First-principles data

- (101) surface of α-cristobalite SiO₂ with 4.9 Q³ silanols/nm², band of the bend of OH bonded to Si (mixed with the Si-O stretch of OH bonded to Si; motion of the slab's own bonds; 2 modes per cell) at the reacting site before the step O-H* + SiMe3Cl → O-SiMe2Cl* + CH4, computational cell 1.6 nm² in area: DFT-PBEsol (remark: such values missed their lab check in r2SCAN+rVV10) intensity-weighted centroid of the harmonic frequencies 992 1/cm